Q: What does r2SCAN meta-GGA give for Pd2SnF12 in R-3 (remark: the crystal is unstable)?
A: The energy to give off F2 is 0.85 eV per molecule.

Task: estimate the r2SCAN meta-GGA result for PbYF7 in P2_1 (remark: the crystal is unstable).
Answer: energy to give off F2 2.22 eV per molecule

Q: What does r2SCAN meta-GGA give for Be2SnF8 in Pbam (remark: the crystal is unstable)?
A: The energy to give off F2 is 5.34 eV per molecule.

Q: What does r2SCAN+U give for MgCrF5 in C2/c (remark: the crystal is unstable)?
A: The energy to give off F2 is 7.89 eV per molecule.

Q: What does r2SCAN meta-GGA give for AlSnF7 in Imma (remark: the crystal is unstable)?
A: The energy to give off F2 is 4.99 eV per molecule.

Task: estimate the r2SCAN meta-GGA result for Al3Sn2F17 in Cm (remark: the crystal is unstable).
Answer: energy to give off F2 4.36 eV per molecule

Task: estimate the r2SCAN meta-GGA result for PbHfF8 in I-4m2 (remark: the crystal is unstable).
Answer: energy to give off F2 1.63 eV per molecule